DFT results

Y₂Si₂O₇ in #92 by r²SCAN → formation energy -3.50 eV/atom
PbPtCa₆N₂ in #225 by r²SCAN → formation energy -0.93 eV/atom
Cr₃Co₂Li₅O₁₀ in #2 by PBE → formation energy -1.83 eV/atom
Ga₅Ag₈Mg₃ in #139, spin polarisation off by r²SCAN → formation energy -0.05 eV/atom
Ba3Er2O6 in R-3c by HSE06 → formation energy -3.11 eV/atom
RbCs₃Br₄ in #229 by r²SCAN+rVV10 → formation energy -2.03 eV/atom
PdCs₂H₄ in #136 by r²SCAN → formation energy -0.35 eV/atom
fluorite-type CuAl2 in Fm-3m by r²SCAN → formation energy -0.21 eV/atom [measured: CuAl2 (I4/mcm): formation enthalpy -9.75 kcal/mol (298 K)]
Sb₂O₃ in #40 by r²SCAN+rVV10 → formation energy -1.42 eV/atom [measured: Sb4O6 (solid I): formation enthalpy -1417.1 kJ/mol (298 K)]
OsTa₅Si₃ in #193 by r²SCAN → formation energy -0.27 eV/atom
matlockite-type BiOI by optB86b-vdW → formation energy -1.06 eV/atom
Fe₂CoLi₄O₇ in #5 by r²SCAN+U → formation energy -1.76 eV/atom
FeMnLa₂O₆ in #148 by r²SCAN+U → formation energy -2.88 eV/atom
LiRb₃S₂ in #72 by r²SCAN → formation energy -1.19 eV/atom
Cs2CdTe2 in Ibam by PBE → formation energy -0.92 eV/atom
CsIBr₂ in #166 by r²SCAN+rVV10 → formation energy -1.13 eV/atom
TiPbLi₂O₄ in #121 by r²SCAN → formation energy -2.37 eV/atom
K2NiSe2 in Immm by r²SCAN+rVV10 → formation energy -0.97 eV/atom
Fe₂CuKO₄ in #4 by r²SCAN → formation energy -1.47 eV/atom
Ni₂La₂O₅ in #55 by r²SCAN+U → formation energy -2.57 eV/atom
Mn₂SrO₄ in #40 by r²SCAN+U → formation energy -2.37 eV/atom
NbNF in #59 by r²SCAN+rVV10 → formation energy -2.00 eV/atom
AgP2 in P21/c by PBE → formation energy -0.04 eV/atom [measured: formation enthalpy -44.3 kJ/mol]
Mn2NiZnSb in P-6m2 by r²SCAN → formation energy -0.23 eV/atom
Fe₂SiO₄F in #15 by PBE+U → formation energy -2.31 eV/atom
AuLi₂Cl₃ in #13 by r²SCANh → formation energy -1.49 eV/atom
Pt₂C₂O₂Cl₃ in #8 by r²SCAN+D4 → formation energy -0.63 eV/atom
MoK₂Cl₄ in #123 by r²SCAN+rVV10 → formation energy -1.79 eV/atom
GdNa₃Cl₆ in #148 by r²SCAN+rVV10 → formation energy -2.34 eV/atom
ZrSe2S in P21/m by r²SCAN+rVV10 → formation energy -1.33 eV/atom
InMgGd in #189 by r²SCAN → formation energy -0.48 eV/atom
RuScSi in #189 by PBEsol → formation energy -0.95 eV/atom